DFT results

ScNbCS in R3m / optB88-vdW / density of states within about 0.2 eV of the Fermi energy 0.308 states/eV per atom / mean carrier speed at the Fermi energy 3.047 10⁵ m/s
VNbAl6 in C2/m, at 8 GPa / LAK (remark: doubtful) / density of states within about 0.2 eV of the Fermi energy 0.117 states/eV per atom
LiMg2Zn in Fm-3m, on the lattice of LiMg2Hg / GGA-PBE / density of states within about 0.2 eV of the Fermi energy 0.270 states/eV per atom / mean carrier speed at the Fermi energy 10.84 10⁵ m/s / G_VRH 24.30 GPa / E_Hill 57.01 GPa / C11 45.33 GPa / C12 20.89 GPa
Mn3Co3Ni2N2 in P-4m2 / GGA-PBEsol / density of states within about 0.2 eV of the Fermi energy 1.001 states/eV per atom / maximum atom-resolved spin moment 2.167 μB
La2FeAlO6 in P4/mmm, at 20 GPa / r²SCAN / density of states within about 0.2 eV of the Fermi energy 0.220 states/eV per atom / degree of spin polarisation around EF -55.48 %
AuIn2 in R3m, uniaxial [0001] strain of -1.5% / GGA-PBE / density of states within about 0.2 eV of the Fermi energy 0.439 states/eV per atom / mean carrier speed at the Fermi energy 10.74 10⁵ m/s / energy relative to the unstrained structure 0.557 meV/atom / uniaxial stress σ (positive in tension) -0.327 GPa
CoRh in P4/mmm / RPBE / density of states within about 0.2 eV of the Fermi energy 1.294 states/eV per atom / degree of spin polarisation around EF -31.07 % / maximum atom-resolved spin moment 1.806 μB
AgPd in P3m1, under biaxial strain of +2.4% in the (11-20) plane / MS2 / density of states within about 0.2 eV of the Fermi energy 0.751 states/eV per atom / mean carrier speed at the Fermi energy 4.449 10⁵ m/s
HfWN2 in P-6m2, at 7.5 GPa / LAK / density of states within about 0.2 eV of the Fermi energy 0.155 states/eV per atom
L12 Ni3Fe in Pm-3m / r²SCAN / density of states within about 0.2 eV of the Fermi energy 0.600 states/eV per atom / mean carrier speed at the Fermi energy 3.811 10⁵ m/s / degree of spin polarisation around EF -58.01 % / maximum atom-resolved spin moment 3.192 μB [experiment: ordered moment 2.99 μB (Cu3Au type, for Fe, ordered state)]
Cd2BiBr in R-3m, at 2 GPa / GGA-PBE / density of states within about 0.2 eV of the Fermi energy 0.327 states/eV per atom / mean carrier speed at the Fermi energy 7.360 10⁵ m/s
WZrN2 in Pmma, in the unit cell of WMoN2 / GGA-PBE / density of states within about 0.2 eV of the Fermi energy 0.256 states/eV per atom